Simulation summary

Compound & Space group & System & Theory & Shortest Pb–N bond length, q = +1 [angstrom] & off-center displacement of Pb (charge state +1) [angstrom] & Shortest Pb–N bond length, q = 0 [angstrom] & off-center displacement of Pb (charge state 0) [angstrom] & Shortest Pb–N bond length, q = -1 [angstrom] & off-center displacement of Pb (charge state -1) [angstrom] \\
\hline
ScAl7N8 & Cm & point defect Pb_Sc, alloy with an ordered atomic arrangement & DD-RSH-CAM & 2.09 & 0.05 & 2.19 & 0.12 & 2.22 & 0.18 \\